Computed values

Compound	Symmetry	System	Functional	Remark	Formation energy [eV]
Y2TaNbO8	C2	neutral H interstitial, 24-atom cell, from the pure elements	DFT (PBEsol)	-	1.52
ScSbSeTe2	-	neutral Te-on-Sb antisite in a sheet, 35-atom cell, from the pure elements	DFT (r2SCAN)	-	1.28
Ga<sub>2</sub>In<sub>2</sub>As<sub>3</sub>P	No. 42	neutral gallium-on-indium antisite (GaIn), -1% equibiaxial strain parallel to (010) ({100} of the underlying tetragonal lattice), 32-atom simulation cell, pure elements as reservoirs	AM05	doubtful: it includes the strain energy of another functional's geometry	-0.34
Mo<sub>2</sub>SSe<sub>3</sub>	No. 156	neutral interstitial sulfur (S<sub>i</sub>), 24-atom supercell, elemental reference states	DFT (LDA)	doubtful: it includes the strain energy of another functional's geometry	1.64
ZrPtSi	Pnma	neutral Zr interstitial, 24-atom cell, from the pure elements	PET-OMAD-S (machine-learned potential)	-	7.70
Mn-Fe-Pd compound MnFePd<sub>6</sub>	No. 225	neutral vacant iron site (VFe), 32-atom supercell, elemental reference states	DFT (PBE)	-	1.64
CsRbSnCl<sub>6</sub> (cesium rubidium tin chloride)	No. 216	neutral vacant rubidium site (VRb), 36-atom supercell, elemental reference states	PET-OMat-S (machine-learned potential)	-	4.65
Si<sub>3</sub>Ge	No. 44	neutral interstitial silicon (Si<sub>i</sub>), 32-atom host supercell, Si-rich regime	rSCAN	doubtful: it includes the strain energy of another functional's geometry	3.71
Hf<sub>2</sub>S<sub>3</sub>Se	-	neutral vacant hafnium site (VHf) (next to 5 S and 1 Se) in a sheet, 36-atom supercell, elemental reference states	r2SCAN+D3(BJ)	doubtful: it includes the strain energy of another functional's geometry	7.47
WZ aluminum arsenide	-	neutral vacant aluminum site (VAl), 72-atom host supercell, Al-rich regime	r2SCAN+D3(BJ)-ATM	doubtful: it includes the strain energy of another functional's geometry	4.57
CoNi3Si8	Cmmm	neutral Ni vacancy (site 1 of 2), 24-atom cell, from the pure elements	PET-OMat-S (machine-learned potential)	-	2.60
HfTiTa<sub>2</sub>Si<sub>8</sub> (hafnium titanium tantalum silicide)	No. 6	neutral vacant silicon site (VSi) (site 5 of 8), 24-atom supercell, elemental reference states	DFT (PBEsol)	doubtful: it includes the strain energy of another functional's geometry	0.15
In<sub>2</sub>GaAlP<sub>4</sub> (indium gallium aluminum phosphide)	No. 111	neutral vacant gallium site (VGa), 32-atom supercell, elemental reference states	MACE-MPA-0 (machine-learned potential)	-	3.14
GaB<sub>5</sub>N<sub>5</sub>P	No. 156	neutral vacant nitrogen site (VN) (site 1 of 5), 48-atom supercell, elemental reference states	DFT (PBE)	-	3.24
MgCu2-type Al<sub>2</sub>Sr	-	neutral interstitial aluminum (Al<sub>i</sub>), 24-atom host supercell, Al-rich regime	DFT (PBE)	doubtful: it includes the strain energy of another functional's geometry	2.15
YAlO3	R32	neutral Y vacancy, 40-atom cell, from the pure elements	DFT (PBE)	-	10.48
WMoN2	Pmc21	neutral Mo vacancy, 32-atom cell, from the pure elements	DFT (r2SCAN)	-	0.41
GeBi<sub>2</sub>Sb<sub>2</sub>Te<sub>7</sub>	No. 164	neutral tellurium-on-antimony antisite (TeSb), 36-atom supercell, elemental reference states	SevenNet-l3i5 (machine-learned potential)	doubtful: it includes the strain energy of another functional's geometry	0.53
TiTaSi<sub>4</sub> (titanium tantalum silicide)	No. 22	neutral vacant tantalum site (VTa), 36-atom supercell, elemental reference states	DFT (r2SCAN)	-	3.70
AlGa<sub>5</sub>P<sub>3</sub>As<sub>3</sub>	No. 6	neutral fluorine interstitial (F<sub>i</sub>), 24-atom supercell, elemental reference states	DFT (PBE)	doubtful: it includes the strain energy of another functional's geometry	-2.07
Ti-Mo-Al compound Ti<sub>3</sub>MoAl<sub>8</sub>	No. 38	neutral titanium-on-aluminum antisite (TiAl) (next to 8 Al, 2 Mo and 2 Ti), 36-atom supercell, elemental reference states	DFT (LDA)	doubtful: it includes the strain energy of another functional's geometry	0.17
GaAl5N6	P3m1	neutral Al vacancy (site 5 of 5), 48-atom cell, from the pure elements	DFT (PBEsol)	-	9.50
Ti-Nb-Al compound TiNbAl<sub>6</sub>	No. 12	neutral titanium-on-aluminum antisite (TiAl) (next to 8 Al, 3 Nb and 1 Ti), 24-atom supercell, elemental reference states	DFT (LDA)	-	0.94
hafnium digermanide	No. 63	neutral interstitial hafnium (Hf<sub>i</sub>), 30-atom host supercell, Ge-rich regime	PET-OMat-S (machine-learned potential)	-	4.95
MgZnO<sub>2</sub> (magnesium zinc oxide)	No. 166	neutral zinc-on-magnesium antisite (ZnMg), 28-atom supercell, elemental reference states	DFT (r2SCAN)	-	2.97
Ge<sub>3</sub>Si<sub>11</sub>	No. 8	neutral vacant germanium site (VGe) (site 2 of 3), 56-atom host supercell, Ge-rich regime	DFT (r2SCAN)	-	3.80
hexagonal molybdenum ditelluride	-	neutral molybdenum-on-tellurium antisite (MoTe), (0001) biaxial strain ε = -2%, 24-atom cell, Te-rich limit	PET-OMat-S (machine-learned potential)	doubtful: it includes the strain energy of another functional's geometry	4.73
MoTaSe<sub>3</sub>Te	No. 156	neutral molybdenum-on-tellurium antisite (MoTe), 24-atom supercell, elemental reference states	rev-vdW-DF2	-	2.31
AlB2-type manganese diboride	-	neutral interstitial boron (B<sub>i</sub>), 24-atom host supercell, B-rich regime	PET-OMat-S (machine-learned potential)	-	3.66
GaAl<sub>2</sub>Sb<sub>3</sub> (gallium aluminum antimonide)	No. 156	neutral vacant gallium site (VGa), 24-atom supercell, elemental reference states	SevenNet-l3i5 (machine-learned potential)	-	1.14
B4 magnesium selenide	-	neutral copper interstitial (Cu<sub>i</sub>), 36-atom host supercell, Mg-rich regime	RPBE	doubtful: it includes the strain energy of another functional's geometry	2.51
YInAlN<sub>3</sub> (yttrium indium aluminum nitride)	No. 156	neutral vacant aluminum site (VAl), 24-atom supercell, elemental reference states	DFT (LDA)	doubtful: it includes the strain energy of another functional's geometry	7.29